According to HISS, V(Sr)[0] in SrAg2GaSn (#44) (25-atom cell) has a density of states within about 0.4 eV of the Fermi level of 0.309 states/eV per atom.
At the DFT (PBEsol) level, Ti8C4NO3 (#166) shows a density of states within about 0.4 eV of the Fermi level of 0.374 states/eV per atom.
At the r2SCAN+SOC level, a sheet of ZrReS4 shows a density of states within about 0.4 eV of the Fermi level of 0.425 states/eV per atom.
At the r2SCAN+rVV10 level, V(Co)[0] in HfCo2P2 (#164) (30-atom cell) shows a density of states within about 0.4 eV of the Fermi level of 0.664 states/eV per atom.
At the DFT-LDA level, Ag substituting for Sn in L12 Ni3Sn (Pm-3m) (1 in 8) shows a density of states within about 0.4 eV of the Fermi level of 1.087 states/eV per atom.
According to DFT (PBEsol), Sn6GaGe8C3 (#8) (close pair) has a density of states within about 0.4 eV of the Fermi level of 0.125 states/eV per atom.
According to WC, a neutral Ca vacancy (site 2 of 2) in Ca8As5P (I-4) (28-atom cell) has a density of states within about 0.4 eV of the Fermi level of 0.226 states/eV per atom.
At the SG4 level, a neutral Hf vacancy (site 2 of 2) in Hf3Rh2NiGa2Al (Cm) (27-atom cell) shows a density of states within about 0.4 eV of the Fermi level of 0.585 states/eV per atom.
At the rev-vdW-DF2 level, Nb(i)[0] in HfNb5C4 (#2) (30-atom cell) shows a density of states within about 0.4 eV of the Fermi level of 0.423 states/eV per atom.
According to DFT (PBEsol), W(Mo)[0] in ordered Ta3W0.5Mo0.5 (#139) (32-atom cell) has a density of states within about 0.4 eV of the Fermi level of 1.068 states/eV per atom.
At the DFT (PBEsol) level, La4FeNiO8 (#12) shows a density of states within about 0.4 eV of the Fermi level of 0.318 states/eV per atom, a spin polarisation near the Fermi level of -61.32 % and a largest spin moment on one atom of 3.109 μB.
At the DFT-LDA level, ruthenium metal (Ru) shows a density of states within about 0.4 eV of the Fermi level of 0.820 states/eV per atom.
According to AM05, iron (Fe) (#225) (remark: doubtful) has a density of states within about 0.4 eV of the Fermi level of 1.659 states/eV per atom.
According to DFT (PBEsol), BaCu2Sb2 (P4/nmm) has a density of states within about 0.4 eV of the Fermi level of 0.310 states/eV per atom.
According to r2SCAN meta-GGA, Sn(Ag)[0] in MgAgSn (#216) (24-atom cell) has a density of states within about 0.4 eV of the Fermi level of 0.284 states/eV per atom.
At the r2SCAN+SOC level, Be(Al) in MoAl12 (#204) (1 in 48) (remark: doubtful) shows a density of states within about 0.4 eV of the Fermi level of 0.321 states/eV per atom.
According to HSE06 hybrid DFT, LaZn5Ga2 (#71) has a density of states within about 0.4 eV of the Fermi level of 0.239 states/eV per atom.
According to MGGAC, a neutral Ru vacancy in RuFe2Ga (F-43m) (32-atom cell) has a density of states within about 0.4 eV of the Fermi level of 0.691 states/eV per atom, a spin polarisation near the Fermi level of -48.79 %, a net spin moment of the cell of 47.61 μB and a largest spin moment on one atom of 3.107 μB.
According to r2SCAN meta-GGA, HfZr6In (#187) has a density of states within about 0.4 eV of the Fermi level of 0.892 states/eV per atom.
At the r2SCAN+D3(BJ)-ATM+SOC level, Cd(Zn) (next to 2 Ge and 1 Zn) in La2Zn3Ge (#25) (1 in 12) shows a density of states within about 0.4 eV of the Fermi level of 0.758 states/eV per atom.
According to BLYP, Lu(Ir) in IrGe4 (#152) (1 in 6) has a density of states within about 0.4 eV of the Fermi level of 0.309 states/eV per atom.
According to r2SCAN meta-GGA, As(Si) in BaRh4Si4 (#87) (1 in 12) has a density of states within about 0.4 eV of the Fermi level of 0.308 states/eV per atom.
According to r2SCAN+D3(BJ)-ATM, Sr2Ag4BiSb3 (#21) has a density of states within about 0.4 eV of the Fermi level of 0.228 states/eV per atom.
At the HSE06 hybrid DFT level, Zn(Al) in TiRuRhAl (#216) (1 in 8) shows a density of states within about 0.4 eV of the Fermi level of 0.177 states/eV per atom.
According to MS-B86bl, V(Al)[0] in Nb2Al (#140) (24-atom cell) has a density of states within about 0.4 eV of the Fermi level of 0.814 states/eV per atom.
At the DFT (PBEsol) level, As(Ir) in L12 VIr3 (16.7% As) shows a density of states within about 0.4 eV of the Fermi level of 0.823 states/eV per atom, a spin polarisation near the Fermi level of 31.84 %, a net spin moment of the cell of 1.255 μB and a largest spin moment on one atom of 0.606 μB.
At the DFT (PBEsol) level, ordered Ta0.75Nb0.25Pt2 (#71) shows a density of states within about 0.4 eV of the Fermi level of 0.420 states/eV per atom and a highest zone-centre vibration of the computed cell of 195.9 cm⁻¹.
According to DFT (PBEsol), Cd substituting for In in LaScIn (P4/nmm) (1 in 8) has a density of states within about 0.4 eV of the Fermi level of 1.317 states/eV per atom.
At the HSE06 hybrid DFT level, Li(Mg) in Mg4LaY (#216) (1 in 32) shows a density of states within about 0.4 eV of the Fermi level of 0.793 states/eV per atom.
According to r2SCAN meta-GGA, IrNi5Cu2 (#71) has a density of states within about 0.4 eV of the Fermi level of 1.083 states/eV per atom, a spin polarisation near the Fermi level of -42.13 % and a largest spin moment on one atom of 0.585 μB.
According to r2SCAN+D3(BJ), As(Te) (next to 3 Ti) in TiPtTe4 (#164) (1 in 16) (remark: doubtful) has a density of states within about 0.4 eV of the Fermi level of 0.326 states/eV per atom.
According to TASK, CaNi2SiAs (#107) has a density of states within about 0.4 eV of the Fermi level of 0.566 states/eV per atom.